Simulation summary

Q: What does DFT-r2SCAN give for a Zn atom (bonded to 4 O; 1.82 Å from the defect) at an O vacancy (charge +2; the missing O was bonded to 1 Ga and 3 Zn; nearest metals Zn at 1.8 Å, Zn at 2.3 Å, Zn at 2.3 Å, Ga at 2.3 Å and Ga at 3.2 Å) in amorphous indium gallium zinc oxide with an atomic ratio of In:Ga:Zn = 1:1:4 (remark: such values missed their lab check; a learned potential made the glass; includes a lasting rearrangement of the glass)?
A: The electric quadrupole interaction constant C_Q(⁶⁷Zn) is -15.1 MHz and the EFG tensor asymmetry is 0.78.

Task: estimate the HSE06 on r2SCAN geometries result for a Zn atom (bonded to 4 O; 1.97 Å from the defect) at an O vacancy (charge +2; the missing O was bonded to 1 In, 1 Ga and 1 Zn; nearest metals Zn at 2.0 Å, In at 2.3 Å, Ga at 2.9 Å, Zn at 3.2 Å and Ga at 3.3 Å) in amorphous InGaZnO4 of low density (4.75 g/cm³) (remark: such values missed their lab check; a learned potential made the glass).
Answer: electric quadrupole interaction constant C_Q(⁶⁷Zn) 26.9 MHz

Task: estimate the DFT-r2SCAN result for a Zn atom (bonded to 4 O; 3.99 Å from the defect) (the higher in coupling of 2 such) at an O vacancy holding one H (charge -1; as H on metal; the missing O was bonded to 1 In and 3 Zn; nearest metals Zn at 1.5 Å, Zn at 1.7 Å, Zn at 1.8 Å, Zn at 2.6 Å and Zn at 2.9 Å) in amorphous indium-zinc oxide (1:3 In:Zn) (remark: such values missed their lab check; a learned potential made the glass; metals trap two of the electrons, and in HSE06 such forms are almost never as stable as charge +1).
Answer: electric quadrupole interaction constant C_Q(⁶⁷Zn) -18.6 MHz and EFG tensor asymmetry 0.45